Simulation summary

Formula  Space group  System  Theory  Remark  Result
gas-phase reaction Ta(NtBu)(NMe2)3 → Ta(NtBu)H(NMe2)2 + MeN=CH2  -  -  CCSD(T)//PBE0-D3(BJ)  not checked against measurements  enthalpy change of the reaction at 298 K 183.6 kJ mol⁻¹
adsorbed CH₃NH₂ species on the N-terminated (101̄1) facet of ε-phase TaN  -  -  detailed balance with unit sticking on optB88-vdW//rev-vdW-DF2  the same calculation in rev-vdW-DF2 missed its lab check on binding energies  log10 of the thermal desorption rate constant k_des in s⁻¹ at 200 °C -3.1; log10 of the thermal desorption rate constant k_des in s⁻¹ at 300 °C 0.3; log10 of the thermal desorption rate constant k_des in s⁻¹ at 400 °C 2.6
vacancy of Mo beside O on S's site in free-standing monolayer 2H-MoS2  -  -  rev-vdW-DF2  a lower bound, as the guest's own compounds aren't counted; not checked against measurements  E_form of the neutral defect, Mo-rich, O reference: O₂ gas 4.13 eV; E_form of the neutral defect, S-rich, O reference: O₂ gas 2.79 eV
an extra Zn atom in phosphosilicate glass with one P to eight Si  -  charge 0, mean over cells' lowest sites  HSE06 on r2SCAN geometries  not checked against measurements; the glass is a bond-switching model  dissolution energy with respect to a free Zn atom -0.03 eV
ZrSiO4  I41/amd  vacancy of Si, charge -3, spin 1/2, about Cs symmetry, nucleus: O with 1 Si at 1.62 Å and 2 Zr at 2.27 to 2.28 Å, 2.23 Å from the atom with the most spin  HSE  this charge is never the stable one  smallest-magnitude principal value of the ¹⁷O hyperfine tensor -62.9 MHz; ¹⁷O A-tensor eigenvalue of intermediate magnitude -63.1 MHz; largest-magnitude principal value of the ¹⁷O hyperfine tensor -102 MHz; core spin-polarisation contribution to A_iso(¹⁷O) 9.56 MHz
3C-SiC  F4̄3m  point defect Ba_C, charge state +4  GGA-PBEsol  from a small supercell, whose images affect the defect strongly  d(Ba–Si) for the 4 closest Si atoms 2.71 Å; k_stretch(Ba–Si) for the 4 nearest Si atoms 7.8 eV/Å²
hexagonal Os  P6₃/mmc  unsupported 1.1-nm-thick nanosheet with (112̄0) faces, made, thickness of 8 atomic planes  RPBE on rescaled r2SCAN geometries  this method missed its lab check on elements' work functions; the relaxation wasn't fully converged  work function Φ 4.62 eV
the reaction HCl* + O* → OH* + Cl* on Si-terminated tetragonal MoSi2(112)  -  -  RPBE//rev-vdW-DF2  the surface itself rearranges  activation barrier with respect to the separately adsorbed reactants 0.08 eV
alpha-Al₂O₃  R3̄c  Hᵢ–V_Al center, charge -1, spin 1/2, about C1 symmetry, nucleus: O with 3 Al at 1.78 to 1.86 Å and 1 H at 2.04 Å, 3.14 Å from the atom with the most spin  PBEsol on HSE06 geometries  -  ¹⁷O Fermi contact term -5.28 MHz; anisotropic part b of the ¹⁷O hyperfine interaction (A∥ = a_iso + 2b) -8.20 MHz; quadrupolar coupling constant χ of oxygen-17 -1.31 MHz; Voronoi spin population of the atom 0.053 electrons
amorphous In-Ga-Zn oxide (In:Ga:Zn = 2:1:1)  -  O atom (neighbours Ga at 1.92 Å (which has 4 O), In at 2.11 Å (5 O), In at 2.25 Å (6 O), In at 2.45 Å (5 O)), defect-free, quenched sample 3  HSE06 ΔSCF on r2SCAN geometries  not checked against measurements; a learned potential made the glass  O 1s XPS binding energy shift vs. the mean over O atoms in the defect-free film 0.49 eV
an O vacancy near the interface of amorphous Al2O3 on amorphous In3GaZn2O8  -  4.2 Å into the amorphous Al2O3 from interface 2, at a site bonded to 3 Al  TASK  one site in one model; shallow levels aren't counted; a lower structure may be missing  stable charge state across the a-In₃GaZn₂O₈ band gap 2 e
β-Si₃N₄(0001) with 6.0 surface NH₂ and 6.0 surface NH species per square nanometre  -  reaction N-Hf(C5H5)(NMe2)2* + NH3 → N-Hf(C5H5)(NH2)(NMe2)* + HNMe2 (co-reactant's ligand exchange; following N-H* + HfCp(NMe2)3 → N-Hf(C5H5)(NMe2)2* + HNMe2; the grafted Hf is bonded to one NH of the surface), 1.50 nm² supercell  transition-state theory on HSE06-D3(BJ)//r2SCAN+rVV10  r2SCAN+rVV10 missed its lab check on barriers  lg(k/s⁻¹), adsorbed state → TS, at 300 °C 5.3; lg(k/s⁻¹), adsorbed state → TS, at 400 °C 6.2
amorphous InGaZnO4 of low density (4.75 g/cm³)  -  O atom (bonded to 1 In, 1 Ga and 1 Zn; 3.28 Å from the defect) at interstitial H (charge -1; as H on metal; nearest metals Ga at 1.6 Å, Zn at 2.4 Å, Ga at 3.3 Å, Zn at 3.4 Å and Zn at 3.5 Å)  r²SCAN  not checked against measurements; a learned potential made the glass; usually not the lowest form at this charge; without the cell's charged background, about 0.2 eV higher per unit of positive charge; with the core hole its sign may differ  initial-state chemical shift of the O 1s binding energy from its mean in the defect-free film -0.20 eV; initial-state O 1s core-level binding energy shift relative to the same atom in the defect-free structure -0.06 eV
bare TiN(100)  -  MoCl5 adsorbed on a full inhibitor layer of pyrrole (bound by pyrrole → C4H4N* + ½ H2; 3.9 per nm²), 1.78 nm² cell  r2SCAN+rVV10  -  shortest distance from the molecule's Mo to an inhibitor's N 2.32 Å; minimum Cl(molecule)–Ti(surface) distance 2.39 Å; elevation of the precursor's Mo above the highest non-hydrogen atom of the undisturbed layer -0.4 Å; q_Bader of the adsorbed molecule -0.94 e
iridium adatom on rhodium (110)  -  -  r2SCAN+rVV10  this method missed its lab check on barriers; functionals disagree on its spin; the slab's magnetism may be an artefact  surface migration energy by the hopping mechanism, easiest direction 0.772 eV; activation energy for adatom hopping in the second easiest direction 1.857 eV; exchange diffusion barrier with a surface atom 0.728 eV
indium in place of an tantalum atom in amorphous TaN  -  average over sites  r²SCAN  not checked against measurements; a learned potential made the glass; other atoms move most in some hops; only 1 site gave a value; sites were chosen for an easy hop of the host's atom  ΔE‡ for the hop into a neighboring Ta vacancy 0.96 eV
cassiterite (SnO₂)  -  point defect In_Sn, defect charge -1, concentration 1e20 cm⁻³, carrier-phonon scattering not included  PBEsol (partly with r2SCAN force constants) + T-matrix and Boltzmann transport  the same calculation in r2SCAN missed its lab check on dopants that give free carriers; the defect's scattering is probably a little low  mode-averaged phonon-defect scattering rate at ν = 1.5 THz 0.12 ns⁻¹; mode-averaged phonon-defect scattering rate at ν = 2 THz 0.54 ns⁻¹; mode-averaged phonon-defect scattering rate at ν = 3 THz 18 ns⁻¹; mode-averaged phonon-defect scattering rate at ν = 4 THz 11 ns⁻¹; mode-averaged phonon-defect scattering rate at ν = 6 THz 48 ns⁻¹; mode-averaged phonon-defect scattering rate at ν = 8 THz 24 ns⁻¹
the aqueous conversion of [TiOCl3(H2O)2]⁻ (distorted octahedral, singlet) to [TiOCl3(H2O)]⁻ (square pyramidal, singlet)  -  balanced by liquid water  ωB97M-V/SMD//B3LYP-D4 with no outer waters  not checked against measurements  ΔG° at 25 °C -2.1 kJ mol⁻¹
bare tungsten(110)  -  reaction Ta(NtBu)(NMe2)3 → Ta(NtBu)(NMe2)2* + NMe2* (Ta(NtBu)(NMe2)3 = (tert-butylimido)tris(dimethylamido)tantalum), surface cell area 1.13 nm²  RPBE//r2SCAN+rVV10  r2SCAN+rVV10 missed its lab check on barriers  activation energy from the adsorbed state 0.13 eV; E_TS − E(separated reactants) -0.19 eV
free-standing wurtzite (P6_3mc) ZnO(112̄0) slab with 10 cation layers  -  with 1 adsorbed NH₃ per face in a 29 Å² surface unit cell  r2SCAN+rVV10  not checked against measurements; sensitive to the arrangement of H; the k-mesh can miss a band edge  energy from the valence band maximum to the vacuum level (average of both surfaces) 4.33 eV; mean electron affinity of the two faces 2.84 eV; calculated energy band gap (counting any surface states) 1.5 eV
CH₃N(CH₃)CH₂C(CH₂)O(ads) → CH₃N(CH₃)CHC(CH₂)O(ads) + H(ads) on the Cu(111) surface  -  -  rev-vdW-DF2  -  length of the breaking C-H bond in the transition state 1.73 Å; abs(ν_imag) at the TS, rigid slab 639 1/cm; q_ads(TS), net Bader charge -0.41 e; ZPE(TS) − ZPE(reactant state) -0.22 eV
cubic NiSi₂  Fm3̄m  glide by [100] on the (001) slip plane, slip between atomic layers 1.31 Å apart, 3% compression along the plane normal, energies as enthalpies at fixed normal stress  LDA on r2SCAN geometries  not checked against measurements  unstable stacking fault energy γ_usf with relaxation only normal to the slip plane 1766 mJ/m²
porous organosilicate glass (SiCOH) with two methyl groups to three Si (modelled as Si27C18O45H54)  -  reaction Si-CH3 + H2O → Si-OH + CH4 of one molecule with one Si-CH3 bond, at one 1.84 Å bond picked for a low product, with the attacked Si bonded to 3 O and 1 C, and the leaving C to 3 H and 1 Si at angles of 110°, 111° and 111° to the bond  r2SCAN+rVV10  the glass is a bond-switching model  zero-point vibrational energy correction for the pre-reactive complex with respect to the separated molecule and glass 0.09 eV; zero-point energy correction to the transition-state energy relative to the free gas and the empty glass -0.01 eV; zero-point contribution to the reaction energy (referenced to the isolated molecule and the empty glass, by-product in the gas phase) 0.04 eV
gaseous Al(CF3)3  -  name: tris(trifluoromethyl)aluminium  r2SCAN-D4//ωB97X-D3(BJ)  not checked against measurements  IP_ad (cation is a complex of weakly interacting fragments) 7.82 eV; vertical electron affinity 1.52 eV; EA_adiab 2.46 eV; VDE (anion) 3.38 eV